r²SCAN with the gap of HSE06, with independent particles predicts that MgBe5N4 (P63mc) has a max. principal optical refractive index extrapolated to zero photon energy of 2.12 and an effective single-oscillator energy of 10.1 eV.
r²SCAN with the gap of HSE06, with independent particles gives BIBO (Pna21, #33) a max. principal optical refractive index extrapolated to zero photon energy of 2.02 and an effective single-oscillator energy of 9.5 eV.
r²SCAN with the gap of HSE06, with independent particles predicts that Hf2SnO6 (Pbcn, #60) (gap: HSE06) has a max. principal optical refractive index extrapolated to zero photon energy of 2.03 and an effective single-oscillator energy of 10.3 eV.
r²SCAN+rVV10 with the gap of HSE06, with independent particles predicts that bismuth orthotantalate (C2/c, #15) has a max. principal optical refractive index extrapolated to zero photon energy of 2.37 and an effective single-oscillator energy of 7.4 eV.